{"formula": "Pd6Au2In", "sg": "C2/m", "xc": "r2SCAN", "Vzz at the In nucleus [×10²¹ V/m²]": -4.15, "In-site field-gradient asymmetry parameter": 0.53, "magnitude of e²qQ/h at the In site [MHz]": 77.4, "max. NQR freq. (In) [MHz]": 12.6}
{"formula": "TiV(PO4)3", "sg": "R3c", "xc": "r2SCAN", "Vzz at the Ti nucleus [×10²¹ V/m²]": 1.29, "Ti-site field-gradient asymmetry parameter": 0.00, "magnitude of e²qQ/h at the Ti site [MHz]": 7.69, "max. NQR freq. (Ti) [MHz]": 1.65, "Vzz at the V nucleus [×10²¹ V/m²]": 0.78, "V-site field-gradient asymmetry parameter": 0.00}
{"formula": "Cu3ReCl2F6", "sg": "C2/m", "xc": "r2SCAN+rVV10", "Vzz at the Re nucleus [×10²¹ V/m²]": -13.5, "Re-site field-gradient asymmetry parameter": 0.72, "magnitude of e²qQ/h at the Re site [MHz]": 634, "max. NQR freq. (Re) [MHz]": 176, "Vzz at the Cl nucleus [×10²¹ V/m²]": -9.39, "Cl-site field-gradient asymmetry parameter": 0.52}
{"formula": "BaSrIn2Cl6", "sg": "R3", "xc": "r2SCAN+rVV10", "Vzz at the Ba nucleus [×10²¹ V/m²]": 6.86, "Ba-site field-gradient asymmetry parameter": 0.00, "magnitude of e²qQ/h at the Ba site [MHz]": 39.1, "max. NQR freq. (Ba) [MHz]": 19.6, "Vzz at the Sr nucleus [×10²¹ V/m²]": 3.98, "Sr-site field-gradient asymmetry parameter": 0.00}
{"formula": "HfAl₂Si", "sg": "Cmcm, No. 63", "xc": "r2SCAN", "Vzz at the Hf nucleus [×10²¹ V/m²]": -11.9, "Hf-site field-gradient asymmetry parameter": 0.93, "magnitude of e²qQ/h at the Hf site [MHz]": 968, "max. NQR freq. (Hf) [MHz]": 188, "Vzz at the Al nucleus [×10²¹ V/m²]": 0.32, "Al-site field-gradient asymmetry parameter": 0.63}
{"formula": "HfNiZn5", "sg": "P4/mmm", "xc": "r2SCAN", "Vzz at the Hf nucleus [×10²¹ V/m²]": -9.21, "Hf-site field-gradient asymmetry parameter": 0.00, "magnitude of e²qQ/h at the Hf site [MHz]": 750, "max. NQR freq. (Hf) [MHz]": 161, "Vzz at the Ni nucleus [×10²¹ V/m²]": -0.35, "Ni-site field-gradient asymmetry parameter": 0.00}
{"formula": "Mg2PdAu", "sg": "P4/mmm", "xc": "r2SCAN", "Vzz at the Mg nucleus [×10²¹ V/m²]": -0.23, "Mg-site field-gradient asymmetry parameter": 0.63, "magnitude of e²qQ/h at the Mg site [MHz]": 1.11, "max. NQR freq. (Mg) [MHz]": 0.313, "Vzz at the Pd nucleus [×10²¹ V/m²]": -1.44, "Pd-site field-gradient asymmetry parameter": 0.00}
{"formula": "Y₅GaSe₅", "sg": "C2/m, No. 12", "xc": "r2SCAN+rVV10", "Vzz at the Ga nucleus [×10²¹ V/m²]": -1.12, "Ga-site field-gradient asymmetry parameter": 0.34, "magnitude of e²qQ/h at the Ga site [MHz]": 4.61, "max. NQR freq. (Ga) [MHz]": 2.35}
{"formula": "Ca₂SnBi₄", "sg": "I4/mmm, No. 139", "xc": "r2SCAN+rVV10", "Vzz at the Bi nucleus [×10²¹ V/m²]": -62.3, "Bi-site field-gradient asymmetry parameter": 0.98, "magnitude of e²qQ/h at the Bi site [MHz]": 636, "max. NQR freq. (Bi) [MHz]": 97.2}
{"formula": "CsYCoS₃", "sg": "Cmcm, No. 63", "xc": "r2SCAN+rVV10", "Vzz at the Co nucleus [×10²¹ V/m²]": -2.24, "Co-site field-gradient asymmetry parameter": 0.99, "magnitude of e²qQ/h at the Co site [MHz]": 22.8, "max. NQR freq. (Co) [MHz]": 4.36}
{"formula": "Ni₄CuSb", "sg": "C2/m, No. 12", "xc": "r2SCAN", "Vzz at the Cu nucleus [×10²¹ V/m²]": 4.60, "Cu-site field-gradient asymmetry parameter": 0.46, "magnitude of e²qQ/h at the Cu site [MHz]": 24.5, "max. NQR freq. (Cu) [MHz]": 12.7, "Vzz at the Sb nucleus [×10²¹ V/m²]": 7.36, "Sb-site field-gradient asymmetry parameter": 0.45}
{"formula": "C₁₈H₈BrClF₂O₃", "sg": "P-1, No. 2", "xc": "r2SCAN+rVV10", "Vzz at the Br nucleus [×10²¹ V/m²]": 75.5, "Br-site field-gradient asymmetry parameter": 0.11, "magnitude of e²qQ/h at the Br site [MHz]": 564, "max. NQR freq. (Br) [MHz]": 282, "Vzz at the Cl nucleus [×10²¹ V/m²]": 35.7, "Cl-site field-gradient asymmetry parameter": 0.15}